Simulation summary

Task: estimate the r²SCAN result for wolframite-type MgMoO4.
Answer: energy offset between the first and second valence bands 0.01 eV

Task: estimate the r²SCAN result for Ba2ZnV2O8 (space group P21/c).
Answer: energy offset between the first and second valence bands 0.00 eV

Q: What does r²SCAN give for BaTeO3 (space group P21/c)?
A: The energy offset between the first and second valence bands is 0.00 eV.

Q: What does r²SCAN give for SiO2 (space group C2/m)?
A: The energy offset between the first and second valence bands is 0.00 eV.

Q: What does r²SCAN+rVV10 give for C28H14Cl2N4 (space group P-1)?
A: The energy offset between the first and second valence bands is 1.43 eV.

Task: estimate the r²SCAN result for LaY15O24 (space group C2).
Answer: energy offset between the first and second valence bands 0.00 eV

Q: What does r²SCAN give for ordered Mg0.75Zn0.25S (space group P-43m)?
A: The energy offset between the first and second valence bands is 0.00 eV.

Task: estimate the r²SCAN result for CdAs2O6 (space group P-31m).
Answer: energy offset between the first and second valence bands 0.00 eV

Q: What does r²SCAN give for RaBeH4 (space group Ama2)?
A: The energy offset between the first and second valence bands is 0.01 eV.

Task: estimate the r²SCAN+rVV10 result for ordered K0.5Na0.5S (space group P-62m).
Answer: energy offset between the first and second valence bands 0.00 eV

Task: estimate the r²SCAN+rVV10 result for Cs2TeAt6 (space group Fm-3m).
Answer: energy offset between the first and second valence bands 0.00 eV

Task: estimate the r²SCAN+rVV10 result for NbOI3 (space group C2).
Answer: energy offset between the first and second valence bands 0.14 eV

Task: estimate the r²SCAN result for Li2CaZrS4 (space group P2/m).
Answer: energy offset between the first and second valence bands 0.00 eV

Q: What does r²SCAN give for Ca2SiF8 (space group C2/m)?
A: The energy offset between the first and second valence bands is 0.01 eV.

Task: estimate the r²SCAN+rVV10 result for Na2Al2Te3S (space group C2).
Answer: energy offset between the first and second valence bands 0.45 eV

Task: estimate the r²SCAN result for La3Bi5O12 (space group I-43m).
Answer: energy offset between the first and second valence bands 0.00 eV

Task: estimate the r²SCAN result for SrAgPoF (space group P4/nmm).
Answer: energy offset between the first and second valence bands 0.00 eV

Q: What does r²SCAN+rVV10 give for HfP2S6 (space group R3)?
A: The energy offset between the first and second valence bands is 0.30 eV.

Task: estimate the r²SCAN result for K2CaZn2O4 (space group C2/m).
Answer: energy offset between the first and second valence bands 0.00 eV

Q: What does r²SCAN give for Ba2In2O5 (space group C2/c)?
A: The energy offset between the first and second valence bands is 0.14 eV.

Task: estimate the r²SCAN result for Cu2HfTe2Se (space group C2/m).
Answer: energy offset between the first and second valence bands 0.23 eV

Task: estimate the r²SCAN+rVV10 result for C2H6O2S (space group Cmcm).
Answer: energy offset between the first and second valence bands 0.29 eV

Task: estimate the r²SCAN+rVV10 result for C5H9N2NaO6 (space group P-1).
Answer: energy offset between the first and second valence bands 0.25 eV

Q: What does r²SCAN give for PbInIO6 (space group P312)?
A: The energy offset between the first and second valence bands is 0.91 eV.

Task: estimate the r²SCAN result for Ba2GeF8 (space group C2/m).
Answer: energy offset between the first and second valence bands 0.00 eV

Q: What does r²SCAN give for orthorhombic-I ZrO2?
A: The energy offset between the first and second valence bands is 0.00 eV.

Task: estimate the r²SCAN result for Na2CdSi2O6 (space group Pmn21).
Answer: energy offset between the first and second valence bands 0.00 eV

Task: estimate the r²SCAN result for NaSn(CO3)(PO4) (space group P21/m).
Answer: energy offset between the first and second valence bands 0.00 eV

Task: estimate the r²SCAN+rVV10 result for KNa2SbSe4 (space group I-42m).
Answer: energy offset between the first and second valence bands 0.00 eV

Task: estimate the r²SCAN result for BiMgIO6 (space group P312).
Answer: energy offset between the first and second valence bands 0.94 eV

Task: estimate the r²SCAN+rVV10 result for PN4H8At (space group P4/nbm).
Answer: energy offset between the first and second valence bands 0.00 eV

Task: estimate the r²SCAN+rVV10 result for TlAsO3 (space group R-3).
Answer: energy offset between the first and second valence bands 1.83 eV